Calculated properties

With DFT (PBEsol), we obtain for Ir₆MnTi₅ (P2/m) (remark: not the ground state) a DOS near EF (about ±0.4 eV) of 0.780 states/eV per atom, a spin polarization around the Fermi energy of -12.22 %, a Voigt–Reuss–Hill shear modulus of 97.01 GPa, a polycrystalline Young's modulus (Hill) of 256.2 GPa, a largest local spin magnetic moment μ_spin of 3.253 μ_B and a νH of 0.321.
Calculations on the AlFe₅Mn₂(100) surface (I4/mmm) (film thickness 3.9 Å) with DFT (PBEsol) (remark: doubtful) yield a DOS near EF (about ±0.2 eV) of 1.182 states/eV per atom, a spin polarization around the Fermi energy of 12.87 % and a largest local spin magnetic moment μ_spin of 2.519 μ_B.